Calculated properties

crystal, case, functional, remark, result, observed
clean Si(001)-2×1, "band of the Si-C stretch of CH3 bonded to Si (mixed with the wag of SiH2 bonded to C and Si; one mode per cell) at the reacting site after the step SiH3CH3(g) → SiH2CH3* + H* (at the two atoms of one dimer (bare Si and bare Si)), 2.4 nm² cell", rev-vdW-DF2, the product may have lower forms, mean internuclear distance r of the bonds taking part in the stretch 1.882 Å, -
beta-silicon nitride, "Pd replacing Si, spin magnetic moments of 2 and 1 μB in charge states -2 and -3, respectively", DFT-r2SCAN, "one vibration describes it poorly; such barriers missed their lab check, and real ones can be far lower", "classical barrier to hole trapping by the defect in charge state -3, from configuration-coordinate curves 2.36 eV; activation barrier for capture of a hole at charge -3, Marcus model 0.94 eV", -
rutile-type TiO₂ with 1 Al and 1 Ta substituted on the Ti sublattice per 8-formula-unit cell, "lowest-energy configuration found, (101) film epitaxially strained to MoO₂, space group P1, ideal rutile axes, single domain at 0 K and constant strain", r²SCAN+rVV10 with PBEsol's Born charges and ε∞, "this method missed its lab check; for one orientation of the dopants; the cell is polar, so this may be a frozen ferroelectric's response; r2SCAN+rVV10 missed a lab check of how strain shifts anatase's soft mode; undoped rutile TiO2 comes out much too soft", "change in out-of-plane polarization from 0 to 1 MV/cm, for the softer sign of the field 9.33 μC/cm²; volumetric energy storage density (ESD) at 1 MV/cm across the film thickness in the softer bias polarity 4.14 J/cm³", -
InGaZnO₄ with an amorphous structure, "O atom (bonded to 1 In, 1 Ga and 2 Zn; 3.53 Å from the defect) at interstitial H (charge -1; as H on metal; nearest metals Ga at 1.6 Å, Zn at 2.9 Å, Ga at 3.2 Å, In at 3.2 Å and Ga at 3.3 Å)", DFT-r2SCAN, "not checked against measurements; a learned potential made the glass; usually not the lowest form at this charge; without the cell's charged background, about 0.2 eV higher per unit of positive charge; with the core hole its sign may differ", "initial-state contribution to the O 1s binding energy shift from the average over O atoms in the defect-free film 0.36 eV; O 1s binding energy shift in the initial-state approximation, relative to the same atom without the defect -0.12 eV", -
amorphous-phase TiO₂, "reaction Ti-O + H2O → Ti-OH + H-O of one molecule with one Ti-O bond, a single 1.82 Å bond, picked for its low product energy, between the attacked Ti (bound to 5 O) and the leaving O (bound to 2 Ti, bond angle 146°)", PBE0-D3(BJ) on r²SCAN+rVV10 geometries, a learned potential made the glass; the attacked bond doesn't fully break, calculated supercell bandgap at the Γ point in the transition state 4.94 eV; calculated Γ–Γ gap of the periodic cell in the product configuration 4.91 eV, -
NiAs-type IrSn, -, DFT-PBEsol, -, cell length a 3.9813 Å; unit-cell edge length c 5.5925 Å, "a = 3.99, c = 5.57 Å (NiAs type (B8))"
Ge on Mo's site in free-standing monolayer 2H-MoTe2, -, DFT-HSE06, "a lower bound, as the guest's own compounds aren't counted; not checked against measurements", "E_f (q = 0, Mo-rich, μ_Ge = μ(diamond-structure Ge)) 3.45 eV; E_f (q = 0, Te-rich, μ_Ge = μ(diamond-structure Ge)) 2.45 eV", -
amorphous SiO₂ film surface with an areal OH density of 4.1/nm², "AsH3 adsorbed, 1.45 nm² supercell", optB88-vdW//r²SCAN+rVV10, not checked against measurements; one patch of a glass that a learned potential made; the slab has a lower form, non-dissociative adsorption energy (negative if bound) -0.50 eV, -
near-interface oxygen vacancy in a-SiO₂/a-InGaZnO₄, "0.8 Å deep in the a-InGaZnO₄ layer measured from interface 1, bonded to 1 Ga, 1 In and 1 Si", DFT-r2SCAN, one site in one model; a lower structure may be missing; the same calculation in HSE06 missed its lab check, "effective correlation energy U (negative for negative-U behavior), charge state +1 -0.92 eV", -
"(Al, W)-codoped t-Hf₀.₅Zr₀.₅O₂ (P42/nmc) with dopants on 12.5% and 6.25% of cation sites, respectively", "zero pressure, one Hf₁₃Zr₁₃Al₄W₂O₆₄ SQS", r²SCAN+rVV10, "not checked against measurements; the tetragonal cell is distorted, and is tetragonal only on average", K_VRH 183 GPa; VRH shear modulus 64 GPa, -
*CH₃NCH₂ → *CH₂NCH₂ + *H on the Hf/N-terminated HfN(100) facet, -, rev-vdW-DF2, the program warned about an electronic state, "transition-state C–H bond length for the bond being broken 1.69 Å; absolute value of the transition-state imaginary frequency, frozen slab 601 cm^-1; net adsorbate charge at the transition state from Bader analysis -1.18 e; ZPE correction to the forward barrier -0.12 eV", -
the reaction Zn(C2H5)F* → Zn(C2H5)* + F* on Rh(111), -, r²SCAN+rVV10//rev-vdW-DF2, this method puts whole depositions too far uphill; the slab's lower magnetic state isn't used, reaction energy with each species adsorbed separately 0.18 eV, -
an O vacancy near the interface of SiO2 on the polar faces of GaN, "1.4 Å into the amorphous SiO2 from interface 2, the N face, (000-1), of GaN against SiO2, at a site bonded to 2 Si, Fermi level at the VBM of GaN, against O2 molecules", HISS, one site in one model; includes a wider rearrangement of the stack; not converged with the cell's size; not checked against measurements, "ΔE_f, charge state +2 -0.40 eV", -
bare monoclinic HfO2(001), "ordered monolayer of the phosphonic acid C12H27O3P (R-PO(OH)2 → RPO3H* + H*, R = dodecyl, H* on a surface anion)", BEEF-vdW on rev-vdW-DF2 geometries, "not checked against measurements; a small difference, which magnifies errors; at one density or more, includes a rearrangement of the surface; at one density or more, protons moved, so the layer isn't quite the equation's product", "reaction energy ΔE_r per molecule inserted into the monolayer (from 2.53 to 3.79 molecules/nm², negative if downhill) -2.8 eV", -
P substituting for Ni at the (101) twin boundary in MnP-type NiSi, 1.98 solute atoms per nm², DFT-r2SCAN, a lower structure may exist, minimum P-Ni distance 2.21 Å; minimum P-Si distance 2.34 Å; QTAIM (Bader) atomic charge of the P solute -0.82 e; additional expansion perpendicular to the boundary plane vs. the clean boundary 0.05 Å, -
near-interface oxygen vacancy in a-HfO₂/a-InGaZnO₄, "0.7 Å into the amorphous HfO2 from interface 2, total charge 0, reaction: the O vacancy + H2 → 2 H on its cations", DFT-HSE06, one path at one site in one model; not checked against measurements, energy of the transition state with respect to the neutral site plus free H₂ 1.09 eV; relative energy of the final state (zero: separated neutral site and H₂ gas molecule) -0.15 eV, -